DFT results

Q: What does TASK give for a near-interface Si vacancy in Al2O3/Si(001) (8.6 Å into the Si from interface 2, the lower (001) face of Si against Al2O3, at a site bonded to 4 Si) (remark: one site in one model; a nearby site is lower; a lower state of another sort isn't counted; a broken-symmetry spin state; the same calculation in HSE06 missed its lab check)?
A: The effective electron correlation energy, U_eff, of the defect in charge state +1 is 0.50 eV.

Task: estimate the HSE06 hybrid DFT result for an O vacancy near the interface of amorphous ZrO2 on amorphous SiO2 (1.4 Å into the amorphous SiO2 from interface 2, at a site bonded to 2 Si + 1 Zr) (remark: one site in one model; not converged with the cell's size; this method missed its lab check).
Answer: effective electron correlation energy, U_eff, of the defect in charge state 0 2.09 eV